Formula & Theory & Specific interface energy γ$_{i}$ [J m-2] \\
\hline
MoSi$_{2}$ in contact with Si (111), with Be segregated at the interface & r2SCAN & 1.73 \\
Tb in contact with GaN (10$\bar{1}$0) & r2SCAN & -2.24 \\
V3Ge on GaN(0001) & r2SCAN & 1.31 \\
LaGe in contact with InP (110) & r2SCAN & -0.37 \\